With r²SCAN+D3(BJ), we obtain for USbAsO6 (C2/m) (2 + 2 superlattice) an average bond length from Sb to its 4 closest atoms of 2.079 Å and an average bond length from As to its 4 closest atoms of 1.947 Å.
Calculations on In2GaAlSb4 (Cm) with DFT (r2SCAN) yield an average bond length from Sb to its 4 closest atoms of 2.755 Å.
Calculations on Ba2MgCu3Sb2P2 (Pm) (2 + 2 superlattice) with DFT-PBEsol yield an average bond length from Sb to its 4 closest atoms of 2.689 Å and an average bond length from P to its 4 closest atoms of 2.511 Å.